Calculated properties

We ran r²SCAN on scandium tin nitride (Sc<sub>4</sub>SnN<sub>3</sub>) in P6<sub>3</sub>/mmc and found that its Sc–N nearest-neighbor distance is 2.17 Å and its Sc–Sn nearest-neighbor distance is 3.08 Å.
When Ir2ZnIn4 in R-3m is calculated with r²SCAN, the Ir–Zn nearest-neighbor distance is 2.46 Å and the Ir–In nearest-neighbor distance is 2.70 Å.